Computed values

[r2SCAN+SOC] AuCuIn4 (I422): electronic DOS in a window of about ±0.2 eV centered on the Fermi energy = 0.369 states/eV per atom
[r2SCAN+D3(BJ)] Ca2LiRh3 (R-3m): electronic DOS in a window of about ±0.2 eV centered on the Fermi energy = 0.633 states/eV per atom, spin polarisation near the Fermi level = -52.93 %, largest atomic spin magnetic moment = 0.373 μB
[LDA] H2PtZr2 (I4/mmm): electronic DOS in a window of about ±0.2 eV centered on the Fermi energy = 0.710 states/eV per atom
[HSEsol] Co2GeZn2 (P-3m1) (remark: doubtful: the average over energy may be far from the value at the Fermi level itself, and can even change the other way): electronic DOS in a window of about ±0.2 eV centered on the Fermi energy = 0.357 states/eV per atom
[r2SCAN+rVV10] Ga4Ni2Y (I4/mmm): electronic DOS in a window of about ±0.2 eV centered on the Fermi energy = 0.481 states/eV per atom
[PBEsol] SrRuO3 (monostrontium ruthenate) (I4/mcm), +2% uniaxial strain along [001], other dimensions held: electronic DOS in a window of about ±0.2 eV centered on the Fermi energy = 0.503 states/eV per atom, spin polarisation near the Fermi level = -16.92 %, largest atomic spin magnetic moment = 1.012 μB, total energy per atom referenced to zero strain = 4.641 meV per atom, uniaxial normal stress (compression negative) = 6.034 GPa; vs experiment: unstrained SrRuO3 (perovskite, Pnma): ordered moment = 1.4 μB (for Ru, neutron diffraction)
[PBEsol] SrHg3Ga (I4mm), on the lattice of SrZn3Ga: electronic DOS in a window of about ±0.2 eV centered on the Fermi energy = 0.361 states/eV per atom
[PBEsol] SrMn2Sb2 (P-3m1), -2% biaxial strain in the (0001) plane (remark: not the ground state): electronic DOS in a window of about ±0.2 eV centered on the Fermi energy = 1.155 states/eV per atom, spin polarisation near the Fermi level = -47.59 %, largest atomic spin magnetic moment = 3.096 μB, total energy per atom referenced to zero strain = 3.984 meV per atom, mean in-plane normal stress in the tension-positive convention = -1.183 GPa